Computed values

Ti2TcO6 [P42/mnm] by r²SCAN+U -> heat of formation -2.78 eV per atom
Ba3MoO6 [P21/c] by r²SCAN -> ρ 5.94 g/cm³, energy relative to the most stable decomposition products 23 meV/atom, crystal binding energy relative to isolated atoms 5.67 eV per atom
Rb2PtTe2 [Immm] by HSE -> calculated band-gap energy 1.71 eV
Zr2AsTe [P63/mmc] by r²SCAN -> G-modulus 52 GPa, elastic modulus 134 GPa
KCeTiO4 [P4/nmm] by r²SCAN+U (remark: the magnetic order is undecided) -> net magnetic moment μ 0.14 μB per atom
BiSbBr2 [C2/m] by HSEsol -> net magnetic moment μ 0.00 μB per atom
NaBSe2 [C2/m] by HSE -> calculated smallest direct gap 3.22 eV
lacunar spinel AlMo4S8 [F-43m] by r²SCAN (remark: the magnetic order is undecided) -> maximum on-site magnetic moment 0.18 Bohr magnetons, spontaneous magnetization 0.05 T, E(lowest non-FM order) − E(FM) 1 meV per magnetic atom
Na3AlN2 [Ibam] by GGA-PBE -> heat of formation -0.33 eV per atom
Pb2S [P-3m1] by r²SCAN+rVV10 -> ρ 9.14 g/cm³, energy relative to the most stable decomposition products 219 meV/atom, crystal binding energy relative to isolated atoms 3.32 eV per atom, total density of states (TDOS) at E_F 0.51 per eV per atom
BaGeTeO6 [P312] by HSE -> cell volume per atom 14.6 A^3/atom
ThCoRuB2 [C2/c] by r²SCAN -> net magnetic moment μ 0.00 μB per atom
CuMoF6 [P-1] by r²SCAN+U -> cell volume per atom 12.9 A^3/atom
cubic cobaltosic oxide by r²SCAN+U+rVV10 -> net magnetic moment μ 0.00 μB per atom
Mn3(BF4)2F4 [C2] by r²SCAN+U -> maximum on-site magnetic moment 4.18 Bohr magnetons, spontaneous magnetization 0.00 T, E(lowest non-FM order) − E(FM) -15 meV per magnetic atom
Hg2PtI6 [P21/c] by HSE -> calculated band-gap energy 1.54 eV